DFT results

r²SCAN run on Zr3Pt4 (space group No. 148) finished: net spin moment = 0.0 μB per atom
r²SCAN run on Sr2FeIrO6 (space group No. 123) finished: net spin moment = 0.6 μB per atom
r2SCANh run on SrLa2Al2O7 (space group No. 107) finished: net spin moment = 0.0 μB per atom
r²SCAN run on BaAg2P4 (space group No. 139) finished: net spin moment = 0.0 μB per atom
r2SCAN+U run on CoF3 (space group No. 140) finished: net spin moment = 0.0 μB per atom
r2SCAN+D4 run on (PI3)(P3I5)(NH3)2 (space group No. 1) finished: net spin moment = 0.0 μB per atom
r²SCAN run on Ca2BN2F (space group No. 129) finished: net spin moment = 0.0 μB per atom
PBE run on Eu2VBr6 (space group No. 148) finished: net spin moment = 1.9 μB per atom
r2SCAN+rVV10 run on Li2AgTaTe4 (space group No. 23) finished: net spin moment = 0.0 μB per atom
r2SCAN+U run on LaBiCo2O6 (space group No. 99) finished: net spin moment = 0.0 μB per atom
r2SCANh run on MgCdS2 (space group No. 26) finished: net spin moment = 0.0 μB per atom
r²SCAN run on TlFe2Se2 (space group No. 12) finished: net spin moment = 0.0 μB per atom
PBE run on LiBe2MnN4 (space group No. 31) finished: net spin moment = 0.0 μB per atom
r²SCAN run on ZrIn4 (space group No. 65) finished: net spin moment = 0.0 μB per atom
r²SCAN run on LiCa4B3N6 (space group No. 229) finished: net spin moment = 0.0 μB per atom
r²SCAN run on B6P (space group No. 166) finished: net spin moment = 0.0 μB per atom